First-principles data

Mg<sub>10</sub>Al<sub>3</sub>Cd (Cm) by PET-MAD-S 1.6 (machine-learned potential) → Voigt–Reuss–Hill shear modulus 23.04 GPa, Hill-averaged Young's modulus 59.07 GPa, Poisson's ratio (Voigt–Reuss–Hill average) 0.282, longitudinal wave velocity of the polycrystalline aggregate 5.596 km/s, polycrystalline transverse sound velocity 3.083 km/s, Debye temperature from elastic constants 368.7 K